Simulation summary

## M-phase (P21/c) ZrO$_{2}$ (111) film with 5 layers of metal ions and vacuum on both sides, with 2 H2O taken up on each face per 49 Å² cell
one-shot HSE06 on r2SCAN+rVV10 orbitals and geometries results
remark: not checked against measurements; sensitive to the arrangement of H; the k-mesh can miss a band edge
ionisation energy (mean of both faces): 7.57 eV
electron affinity (mean of both faces): 2.11 eV
calculated band gap (counting any surface states): 5.5 eV

## M-phase (P21/c) HfO$_{2}$ (010) film with 6 layers of metal ions and vacuum on both sides, with 1 × (O added as a peroxide) on each face per 26 Å² cell
HSE06 on r2SCAN+rVV10 geometries results
remark: this method missed its lab check; the k-mesh can miss a band edge
ionisation energy (from the bulk band edge, mean of both faces): 8.94 eV

## a free-standing (-101) film of 8 cation layers cut from monoclinic (P21/c) Hf0.5Zr0.5O2, Hf and Zr in alternate planes, with 1 × (O added as a peroxide) on each face per 35 Å² cell
one-shot HSE06 on r2SCAN+rVV10 orbitals and geometries results
remark: this method missed its lab check; the k-mesh can miss a band edge
ionisation energy (from the bulk band edge, face with the higher vacuum level): 9.01 eV
ionisation energy (from the bulk band edge, face with the lower vacuum level): 7.84 eV